clean (0001) surface of ruthenium, tricarbonyl(trimethylenemethane)ruthenium adsorbed on a full inhibitor layer of acetylacetone (enol) (bound by Hacac → C5H7O2* + ½ H2; 2.5 per nm²), less one molecule per cell,, 1.57 nm² cell, gas at 10 Pa | transition-state theory on r2SCAN+rVV10 (remark: not checked against measurements; it binds more strongly between the inhibitors; with estimated vibrations) | log10 of the equilibrium fractional coverage by the intact molecule, ignoring reactions (250 °C) -6.8
amorphous SiO2 with 4.1 OH/nm², MoCl5 adsorbed on a full inhibitor layer of 1,3-diisopropylimidazol-2-ylidene (bound by IiPr + H* → C9H17N2*; 0.7 per nm²), 1.45 nm² cell, gas at 10 Pa | transition-state theory on r2SCAN+rVV10 (remark: not checked against measurements; one patch of a glass that a learned potential made; the slab has a lower form; with estimated vibrations) | log10 of the equilibrium fractional coverage by the intact molecule, ignoring reactions (400 °C) 0.0
Si(100)-(2×1) with H-Si-Si-H surface dimers (one H per dimer atom), tricarbonyl(cycloheptatriene)molybdenum adsorbed, 1.18 nm² cell, gas at 10 Pa | transition-state theory on optB88-vdW//r2SCAN+rVV10 (remark: not checked against measurements) | log10 of the equilibrium fractional coverage by the intact molecule, ignoring reactions (250 °C) -7.8
Cu2O(100) with 5.6×10¹⁴ cm⁻² bridging OH (copper native oxide model), tricarbonyl(trimethylenemethane)ruthenium adsorbed on a full inhibitor layer of ethanol (bound by EtOH + OH* → C2H5O* + H2O; 5.6 per nm²), 1.43 nm² cell, gas at 10 Pa | transition-state theory on optB88-vdW//r2SCAN+rVV10 (remark: not checked against measurements; with estimated vibrations) | log10 of the equilibrium fractional coverage by the intact molecule, ignoring reactions (250 °C) -9.5
amorphous HfO2 with 6.7 OH per nm², bis(cyclopentadienyl)dimethylhafnium adsorbed on a full inhibitor layer of (dimethylamino)trimethylsilane (bound by SiMe3(NMe2) + H* → SiC3H9* + C2H7N; 2.5 per nm²), less one molecule per cell,, 1.19 nm² cell, gas at 10 Pa | transition-state theory on HSE06-D3(BJ)//r2SCAN+rVV10 (remark: not checked against measurements; one patch of a glass that a learned potential made; with estimated vibrations) | log10 of the equilibrium fractional coverage by the intact molecule, ignoring reactions (250 °C) -2.5
amorphous Si3N4 with 4.3×10¹⁴ cm⁻² NH2 and 4.3×10¹⁴ cm⁻² NH, trichloro(propyl)silane adsorbed, 1.16 nm² cell, gas at 10 Pa | transition-state theory on r2SCAN+rVV10 (remark: not checked against measurements; one patch of a glass that a learned potential made; the slab has a lower form) | log10 of the equilibrium fractional coverage by the intact molecule, ignoring reactions (250 °C) -7.7
amorphous WO3 with 4.1 OH per nm² (a model of tungsten's native oxide), tetraisopropoxohafnium adsorbed, 1.46 nm² cell, gas at 10 Pa | transition-state theory on optB88-vdW//r2SCAN+rVV10 (remark: not checked against measurements; one patch of a glass that a learned potential made) | log10 of the equilibrium fractional coverage by the intact molecule, ignoring reactions (250 °C) 0.0
amorphous Al2O3 with 7.2 OH/nm², MoO2Cl2 adsorbed on a full inhibitor layer of dichlorodimethylsilane (bound by SiMe2Cl2 + H* → SiC2H6Cl* + HCl; 3.6 per nm²), less one molecule per cell,, 1.11 nm² cell, gas at 10 Pa | transition-state theory on r2SCAN+rVV10 (remark: not checked against measurements; one patch of a glass that a learned potential made; the slab has a lower form; with estimated vibrations) | log10 of the equilibrium fractional coverage by the intact molecule, ignoring reactions (400 °C) -8.5